| Crystal | Case | Theory | Remark | log10 k_−1 (k_−1 in s⁻¹, reverse step, ZPE-corrected) at 125 °C | log10 k_−1 (k_−1 in s⁻¹, reverse step, ZPE-corrected) at 400 °C |
|---|---|---|---|---|---|
| Si dangling bond with three Si back-bonds near the SiO₂/Si₀.₇₅Ge₀.₂₅(001) interface, the Si₀.₇₅Ge₀.₂₅ strained to Si | 0.8 Å into the Si0.75Ge0.25 from interface 2, total charge 0, reaction: Si-H → bare Si + H in a nearby bond | RPBE + transition-state theory with a kT/h prefactor | one path at one site in one model; the products have a lower arrangement; the same calculation in HSE06 missed its lab check | 7.8 | 10.1 |
| AsGaIn≡As• defect near the interface of Al₂O₃ on As-ended In₀.₅Ga₀.₅As(001) | 1.4 Å into the In0.5Ga0.5As from interface 2, the lower As-terminated (001) face of In0.5Ga0.5As against Al2O3, total charge 0, reaction: among the atoms of As• + HF, a step that breaks As-H and forms As-H | r2SCAN+rVV10 + transition-state theory with a kT/h prefactor | one path at one site in one model; a more direct path may be much lower; more than one step, with one saddle converged; the products have a lower arrangement; not checked against measurements | -11.7 | -1.4 |
| oxygen atom at a regular site near the amorphous HfO₂/amorphous InGaZnO₄ interface | 6.4 Å into the amorphous InGaZnO4 from interface 1, total charge +1, reaction: O-H → H on another O, sought towards the channel's middle | HSE06 + transition-state theory with a kT/h prefactor | one path at one site in one model; not checked against measurements | 9.8 | 11.3 |
| undercoordinated C atom with three Si neighbours near the interface of 4H-SiC/SiO₂ on the polar faces of the 4H-SiC | 0.8 Å into the 4H-SiC from interface 2, the C face, (000-1), of 4H-SiC against SiO2, total charge 0, reaction: C• + H2O → C-OH + H | RPBE + transition-state theory with a kT/h prefactor | one path at one site in one model; the released atom ends up bonded, not free; an end point may not be fully relaxed; not checked against measurements | 4.9 | 8.4 |
| threefold-coordinated Si atom bonded to two Ge and one O close to the interface between a HfO₂/SiO₂ bilayer and Si₀.₇₅Ge₀.₂₅(001) epitaxially strained to Si | 0.4 Å into the Si0.75Ge0.25 from interface 4, the lower (001) face of Si0.75Ge0.25 against SiO2, total charge 0, reaction: Si-H + NH3 → Si-NH2 + H2 | RPBE + transition-state theory with a kT/h prefactor | one path at one site in one model; the products have a lower arrangement; not checked against measurements | -2.8 | 3.9 |
| ordinary Si–Si bond in the vicinity of the Si(001)/SiO₂ interface | 0.2 Å into the amorphous SiO2 from interface 2, total charge 0, reaction: Si-Si + HCl → Si-Cl + H-Si | HSE06 + transition-state theory with a kT/h prefactor | one path at one site in one model; an end point may not be fully relaxed; more than one step, with one saddle converged; the path dips below its end; not checked against measurements | 3.0 | 7.3 |
| oxygen atom at a regular site near the amorphous Al₂O₃/amorphous InGaZnO₄ interface | 3.1 Å into the amorphous Al2O3 from interface 2, total charge +1, reaction: O-H → H on another O, sought towards the channel's middle | HSE06 + transition-state theory with a kT/h prefactor | one path at one site in one model; may include a change elsewhere in the stack; the products have a lower arrangement; not checked against measurements | 10.8 | 11.9 |
| germanium dangling bond with two Si back-bonds and one Ge back-bond near the SiO₂/Si₀.₅Ge₀.₅(001) interface, Si₀.₅Ge₀.₅ relaxed | 0.9 Å into the Si0.5Ge0.5 from interface 1, total charge 0, reaction: Ge• + HF → Ge-F + H | LC-ωPBE + transition-state theory with a kT/h prefactor | one path at one site in one model; the released atom ends up bonded, not free; the products have a lower arrangement; not checked against measurements | -0.6 | 5.2 |
| N3≡Ga• dangling bond near the Al₂O₃/Al₀.₂₅Ga₀.₇₅N(0001) interface | 0.9 Å into the Al0.25Ga0.75N from interface 1, the Ga face, (0001), of Al0.25Ga0.75N against Al2O3, total charge 0, reaction: Ga-H + H2O → Ga-OH + H2 | HSE06 + transition-state theory with a kT/h prefactor | one path at one site in one model; the products have a lower arrangement; not checked against measurements | 3.5 | 7.6 |